When the gas-phase ligand exchange Rh(EtCp)(chd) + AlCl3 → Rh(chd)Cl + Al(EtCp)Cl2 (chd: 1,3-cyclohexadiene) is calculated with ωB97M-V//ωB97X-D3(BJ) (remark: not checked against measurements), the enthalpy change of the reaction at 298 K is 138.6 kJ/mol, the molar Gibbs energy change on reaction at 100 °C and a pressure of 1 bar is 128.4 kJ/mol, the molar Gibbs energy change on reaction at 200 °C and a pressure of 1 bar is 126.1 kJ/mol, the molar Gibbs energy change on reaction at 300 °C and a pressure of 1 bar is 123.7 kJ/mol and the molar Gibbs energy change on reaction at 400 °C and a pressure of 1 bar is 121.5 kJ/mol.

We ran BEEF-vdW on rescaled rev-vdW-DF2 geometries on subsurface N interstitial at the Si-terminated IrSi(011) surface (b shortest, c longest (b < a < c), N layer of 5.1 nm⁻², 4 per cell, least tightly bound atom in the most stable site between 2.15 and 4.3 Å below the surface, with the others still on the surface) (remark: the same calculation in rev-vdW-DF2 missed its lab check on pure metals; the layer reconstructs the surface, and other reconstructions may be lower; a whole plane shifted sideways, so it may depend on the slab's size; reference state: metastable, as a structure with two adatoms bonded lies lower) and found that its energy referenced to nitrogen adsorbed on the surface is 1.00 eV.

We ran HSE06 ΔSCF on r²SCAN+rVV10 geometries on a surface O atom (bonded to Hf, and to Ge of the adsorbate; accepting an H bond from O; level with the adsorbate-free surface's top heavy atom) beside reacted GeCl4 (split into Cl3Ge (on O) and Cl (on Hf)) on amorphous HfO2 with 6.7 OH groups/nm² (areal coverage of 0.84 per square nanometer) (remark: its lab check passed, but had no case like this; one small patch, and a learned potential made the glass; other products may be lower) and found that its binding energy E_b of the oxygen 1s level with respect to the vacuum level of the surface without adsorbates (calibrated to one measured line) is 535.84 eV and its ΔBE(O 1s) vs. the substrate peak is 1.49 eV.

When a Ta_Si center in zincblende Si0.5Ge0.5 (an ordered alloy, charge 0, spin 1/2, about D2d symmetry, nucleus: Si with 4 Ge at 2.39 to 2.41 Å, 3.97 Å from the atom with the most spin, mean of 8 alike) is calculated with r²SCAN on HSE06 geometries (remark: the isotropic part lacks core polarization), the ²⁹Si Fermi contact term is -38.1 MHz and the ²⁹Si anisotropic HFCC A_aniso (A∥ = A_iso + 2A_aniso) is -1.38 MHz.

When the reaction cyclo[CH(CH2CH3)CH2CH2CH2CH2]* → cyclo[C(CH2CH3)CH2CH2CH2CH2]* + H* on Al-terminated NiAl(100) is calculated with optB88-vdW//rev-vdW-DF2 (remark: not checked against measurements), the reaction energy at infinite separation of the adsorbed species is -0.40 eV.

When the activated complex through which WHCl4 and SiH4 exchange ligands in the gas phase to form WH2Cl3 and SiH3Cl (doublet-state reaction) is calculated with ωB97X-V, the total spin population on the atoms of the first reactant is 0.99.

When gaseous Si(OMe)3(dmae) (name: (2-dimethylaminoethoxy)trimethoxysilane) is calculated with ωB97X-D3(BJ), the Hirshfeld charge of the silicon atom is 0.54 e, the q_Hirshfeld per OCH₃ ligand is -0.14 e and the Hirshfeld charge on the 2-dimethylaminoethoxo ligand is -0.10 e.

When an O atom (bonded to 3 Al at 1.78 to 1.83 Å; 2.5 Å from the defect's centre; 0.6 Å into the amorphous Al2O3 from the interface) at interstitial H (charge -1; 1.4 Å into the amorphous SiO2 from the interface) in a stack of bilayer of a-Al2O3 on top of a-SiO2 is calculated with HSE06 ΔSCF (remark: atoms' shifts narrowly missed their lab check; one small model of the interface), the O 1s XPS peak shift toward higher binding energy from the average position inside the amorphous Al2O3 before the defect is introduced is -0.13 eV.

When a Pd_Ti center in rutile TiO2 (space group P42/mnm) (charge -1, spin 1/2, about D2h symmetry, nucleus: O with 3 Ti at 1.94 to 1.96 Å, 4.56 Å from the atom with the most spin, mean of 2 alike) is calculated with PBEsol on HSE06 geometries, the isotropic hyperfine parameter a for ¹⁷O is -2.82 MHz, the ¹⁷O dipolar hyperfine coupling T (A∥ = a_iso + 2T) is -1.26 MHz, the eQV_zz/h at the ¹⁷O nucleus is 0.83 MHz and the net spin within the atom's Voronoi cell is 0.009 electrons.

When the aqueous species Ce(NCS)(H2O)7²⁺ (dodecahedral, doublet, ligand bound by 1 N; ligand, in any protonation state: thiocyanate) is calculated with B3LYP-D4/C-PCM with 12 explicit outer waters, the mean cerium–ligand nitrogen bond length is 2.601 Å, the Ce–water bond distance (avg.) is 2.592 Å, the total number of HBs donated to the outer solvating waters is 14 and the number of H-bonds accepted by the solute from the outer waters is 9.

We ran DFT-r2SCAN on a N2 molecule at an interstitial site in amorphous InGaZnO with an In:Ga:Zn ratio of 4:1:1 (remark: a learned potential made the glass; not checked against measurements; a lower hop is often missed; one hop doesn't show how mobile it is) and found that its standard deviation of the lowest single-hop N2 migration barrier over void-adjacent sites in charge state 0 is 0.71 eV.

We ran r²SCAN+rVV10 on a shorted FeCAP made of (001)-oriented Pca21 HfO2 and Mo(110) electrodes (8 cation planes thick, bcc Mo strained to fit the film, abrupt single-domain model, polarization counted from cubic fluorite, with 1/2 O added and 1/2 H added for each outermost cation at its top interface) (remark: not checked against measurements; such voltages were far off in lab checks, mostly with the wrong sign) and found that its built-in voltage V_bi (top minus bottom electron barrier, D = 0) is -0.27 V.